DFT results

Task: estimate the AMSET without the carriers' screening of phonons (r²SCAN's bands fitted to HSE06's, with spin-orbit coupling) result for La(CN2)F (Cmcm).
Answer: mobility of electrons at 900 K by AMSET 3 cm²/(V s), peak power factor with electrons at 900 K by AMSET 2.2 μW/(cm K²), Seebeck coefficient with 10¹⁹ electrons per cm³ at 900 K by AMSET -399 μV/K, peak figure of merit with electrons at 900 K for an assumed lattice 0.17, mobility of electrons at 900 K by AMSET along the second-best axis 3 cm²/(V s) and rate at which polar phonons scatter electrons in the pure crystal at 900 K 769.0 per ps

Q: What does AMSET without the carriers' screening of phonons (r²SCAN's bands fitted to HSE06's, with spin-orbit coupling) give for clinopyroxene magnesium metagermanate (C2/c)?
A: The mobility of electrons at 900 K by AMSET is 11 cm²/(V s), the peak power factor with electrons at 900 K by AMSET is 2.2 μW/(cm K²), the Seebeck coefficient with 10¹⁹ electrons per cm³ at 900 K by AMSET is -293 μV/K, the peak figure of merit with electrons at 900 K for an assumed lattice is 0.17, the mobility of electrons at 900 K by AMSET along the second-best axis is 10 cm²/(V s) and the rate at which polar phonons scatter electrons in the pure crystal at 900 K is 396.8 per ps.

Task: estimate the AMSET without the carriers' screening of phonons (r²SCAN's bands fitted to HSE06's, with spin-orbit coupling) result for BiInS3 (P21/m).
Answer: mobility of electrons at 900 K by AMSET 8 cm²/(V s), peak power factor with electrons at 900 K by AMSET 2.9 μW/(cm K²), Seebeck coefficient with 10¹⁹ electrons per cm³ at 900 K by AMSET -348 μV/K, peak figure of merit with electrons at 900 K for an assumed lattice 0.23, mobility of electrons at 900 K by AMSET along the second-best axis 7 cm²/(V s) and rate at which polar phonons scatter electrons in the pure crystal at 900 K 324.5 per ps

Task: estimate the AMSET without the carriers' screening of phonons (r²SCAN's bands fitted to HSE06's, with spin-orbit coupling) result for ScAlCO (P63mc).
Answer: mobility of electrons at 900 K by AMSET 9 cm²/(V s), peak power factor with electrons at 900 K by AMSET 24.8 μW/(cm K²), Seebeck coefficient with 10¹⁹ electrons per cm³ at 900 K by AMSET -506 μV/K, peak figure of merit with electrons at 900 K for an assumed lattice 1.09, mobility of electrons at 900 K by AMSET along the second-best axis 13 cm²/(V s) and rate at which polar phonons scatter electrons in the pure crystal at 900 K 270.2 per ps

Task: estimate the AMSET, without screening, in r²SCAN with spin-orbit coupling result for scandium orthoaluminate (ScAlO3) (P63cm) (temperature: 900, carriers: electrons, doping: 19).
Answer: mobility of electrons at 900 K by AMSET 0.0 cm²/(V s), Seebeck coefficient with 10¹⁹ electrons per cm³ at 900 K by AMSET -653 μV/K and peak power factor with electrons at 900 K by AMSET 1.8 μW/(cm K²)

Task: estimate the AMSET without the carriers' screening of phonons (r²SCAN's bands fitted to HSE06's, with spin-orbit coupling) result for chernovite-(Y) (yttrium orthoarsenate).
Answer: mobility of electrons at 900 K by AMSET 6 cm²/(V s), peak power factor with electrons at 900 K by AMSET 2.1 μW/(cm K²), Seebeck coefficient with 10¹⁹ electrons per cm³ at 900 K by AMSET -328 μV/K, peak figure of merit with electrons at 900 K for an assumed lattice 0.16, mobility of electrons at 900 K by AMSET along the second-best axis 6 cm²/(V s) and rate at which polar phonons scatter electrons in the pure crystal at 900 K 550.7 per ps

Task: estimate the AMSET without the carriers' screening of phonons (r²SCAN's bands fitted to HSE06's, with spin-orbit coupling) result for LiScS2 (R-3m).
Answer: mobility of electrons at 900 K by AMSET 7 cm²/(V s), peak power factor with electrons at 900 K by AMSET 12.1 μW/(cm K²), Seebeck coefficient with 10¹⁹ electrons per cm³ at 900 K by AMSET -472 μV/K, peak figure of merit with electrons at 900 K for an assumed lattice 0.68, mobility of electrons at 900 K by AMSET along the second-best axis 8 cm²/(V s) and rate at which polar phonons scatter electrons in the pure crystal at 900 K 424.9 per ps

Q: What does AMSET without the carriers' screening of phonons (r²SCAN's bands fitted to HSE06's, with spin-orbit coupling) give for BaBi2O6 (P-31m)?
A: The mobility of electrons at 900 K by AMSET is 5 cm²/(V s), the peak power factor with electrons at 900 K by AMSET is 1.8 μW/(cm K²), the Seebeck coefficient with 10¹⁹ electrons per cm³ at 900 K by AMSET is -336 μV/K, the peak figure of merit with electrons at 900 K for an assumed lattice is 0.15, the mobility of electrons at 900 K by AMSET along the second-best axis is 6 cm²/(V s) and the rate at which polar phonons scatter electrons in the pure crystal at 900 K is 607.4 per ps.

Q: What does AMSET without the carriers' screening of phonons (r²SCAN's bands fitted to HSE06's, with spin-orbit coupling) give for Tl2Cu2SnTe4 (Fmm2)?
A: The mobility of electrons at 900 K by AMSET is 20 cm²/(V s), the peak power factor with electrons at 900 K by AMSET is 16.1 μW/(cm K²), the Seebeck coefficient with 10¹⁹ electrons per cm³ at 900 K by AMSET is -372 μV/K, the peak figure of merit with electrons at 900 K for an assumed lattice is 0.85, the mobility of electrons at 900 K by AMSET along the second-best axis is 20 cm²/(V s) and the rate at which polar phonons scatter electrons in the pure crystal at 900 K is 200.8 per ps.

Q: What does AMSET without the carriers' screening of phonons (r²SCAN's bands fitted to HSE06's, with spin-orbit coupling) give for Zn2TeSe (R3m)?
A: The mobility of electrons at 900 K by AMSET is 93 cm²/(V s), the peak power factor with electrons at 900 K by AMSET is 5.7 μW/(cm K²), the Seebeck coefficient with 10¹⁹ electrons per cm³ at 900 K by AMSET is -205 μV/K, the peak figure of merit with electrons at 900 K for an assumed lattice is 0.39, the mobility of electrons at 900 K by AMSET along the second-best axis is 98 cm²/(V s) and the rate at which polar phonons scatter electrons in the pure crystal at 900 K is 104.8 per ps.

Q: What does AMSET without the carriers' screening of phonons (r²SCAN's bands fitted to HSE06's, with spin-orbit coupling) give for MoTeS (P-3m1)?
A: The mobility of electrons at 900 K by AMSET is 28 cm²/(V s), the mobility of electrons at 900 K by AMSET along the second-best axis is 33 cm²/(V s), the rate at which polar phonons scatter electrons in the pure crystal at 900 K is 28.1 per ps, the share of polar phonons in the pure crystal's scattering of electrons at 900 K is 61 %, the ratio of the best axis's peak power factor with electrons at 900 K by AMSET to the worst axis's at that doping is 4.6 and the conductivity with 10¹⁹ electrons per cm³ at 900 K by AMSET is 109 S/cm.

Q: What does AMSET without the carriers' screening of phonons (r²SCAN's bands fitted to HSE06's, with spin-orbit coupling) give for Cd2PI (I-42d)?
A: The mobility of electrons at 900 K by AMSET is 36 cm²/(V s), the peak power factor with electrons at 900 K by AMSET is 2.9 μW/(cm K²), the Seebeck coefficient with 10¹⁹ electrons per cm³ at 900 K by AMSET is -217 μV/K, the peak figure of merit with electrons at 900 K for an assumed lattice is 0.22, the mobility of electrons at 900 K by AMSET along the second-best axis is 37 cm²/(V s) and the rate at which polar phonons scatter electrons in the pure crystal at 900 K is 252.6 per ps.